DFT results

According to r2SCAN ΔSCF on r2SCAN+rVV10 geometries, a Mg atom (in C5H5Mg; bonded to 5 C, and to 3 N of the surface) of the adsorbed product of the step N-H* + MgCp2 → N-Mg(C5H5)* + CpH on TiN(111), with a full layer of NH in the places of the next N (coverage 1.08 per nm²) (remark: not checked against measurements; an idealized termination; the product may have lower forms) has a core-level Mg 2p3/2 binding-energy shift (relative to Mg bonded to 10 C in gaseous MgCp2, after adding the adsorbate-free surface's work function) of -3.73 eV, an initial-state part of the Mg 2p3/2 shift (relative to Mg bonded to 10 C in gaseous MgCp2, after adding the adsorbate-free surface's work function) of -1.84 eV and a final-state (screening) part of the Mg 2p3/2 shift (relative to Mg bonded to 10 C in gaseous MgCp2, after adding the adsorbate-free surface's work function) of -1.89 eV.